{"formula": "diamond cubic Si", "sg": "Fd-3m", "case": "Ga on Si's site next to Pt on Si's site, charge 0, spin 1/2, about Cs symmetry, nucleus: Ga with 3 Si at 2.39 to 2.41 Å and 1 Pt at 2.50 Å, part of the defect, 2.5 Å from the atom with the most spin", "xc": "DD-PBE0 on HSE06 geometries", "remark": "the isotropic part lacks core polarization", "isotropic hyperfine parameter a(⁶⁹Ga) [MHz]": -34.4, "b(⁶⁹Ga) (axial hf term, A∥ = a + 2b) [MHz]": 3.65}
{"formula": "H-covered Ge(111) with one adatom bound to each topmost Ge", "case": "etch step (*Ge)2GeCl2 + HCl(g) → (*Ge)GeCl3 + *GeH (HCl breaking the Ge-Ge back bond; once the site has reacted with 1 HCl), lateral cell size: 1.25 nm²", "xc": "transition-state theory on rev-vdW-DF2//r2SCAN+rVV10", "remark": "r2SCAN+rVV10 missed its lab check on barriers", "log10 of the reaction rate per free site in s⁻¹ from the gas phase at 1 Torr and 25 °C": -18.3, "log10 of the reaction rate per free site in s⁻¹ from the gas phase at 1 Torr and 250 °C": -9.0, "log10 of the reaction rate per free site in s⁻¹ from the gas phase at 1 Torr and 600 °C": -3.9, "log10(k/s⁻¹) for barrier crossing from the adsorbed state at 25 °C": -12.9, "log10(k/s⁻¹) for barrier crossing from the adsorbed state at 250 °C": -2.1}
{"formula": "single F-for-O substitution in an amorphous InGaZnO₄ model obtained by cooling at 3 K ps⁻¹", "case": "O site with Ga–O = 1.82 Å, Zn–O = 1.91 Å and In–O = 2.07 Å before defect formation", "xc": "DFT-r2SCAN", "remark": "a learned potential made the glass; not checked against measurements; one site in one model", "Fermi level, counted upwards from the conduction band minimum, at which the ion takes two electrons and parts into a neutral O vacancy and a distant ion (charge +1) [eV]": 0.72}
{"formula": "CaF₂", "sg": "Fm3̄m, cubic", "case": "O-O pair (O_F–O_F), lowest formation energy configuration for each q", "xc": "DD-r2SCAN", "remark": "not checked against measurements", "lowest principal value of the force dipole tensor at defect charge q = 0 (positive when it dilates the crystal) [eV]": -5.9, "intermediate eigenvalue of the elastic dipole tensor in charge state 0 (positive for lattice expansion) [eV]": 2.3, "largest eigenvalue of the defect force-dipole tensor at charge 0 (positive when the defect expands the lattice) [eV]": 8.1}